According to a mean-field microkinetic model on r2SCAN+rVV10//rev-vdW-DF2 (worse than guessing on published processes), NiSi2 thermal ALD (Ni(Me-amd)2/purge/Si3H8/purge) on the Si-terminated (111) surface of NiSi2 (doses: 10 Pa for 2 s then 100 Pa for 10 s, with 5 s purges, Me-amd: N,N'-dimethylacetamidinate) (remark: this model missed its lab check; growth from the precursor alone may be false; the precursor already loosens a ligand as it lands; the model has no sink for the precursor's carbon, so any that stays limits growth; saturation is unsure, as dense layers rebuild the surface; self-limited growth, with solid Si3N4 favoured) has a net growth per cycle of nickel at a deposition temperature of 200 °C of 3.1 atoms/nm² and a net growth per cycle of silicon at a deposition temperature of 200 °C of 6.1 atoms/nm².